Hf6NiBi2 (P-62m)
functional: LDA
remark: doubtful: it includes the strain energy of another functional's geometry
heat of formation: -0.29 eV per atom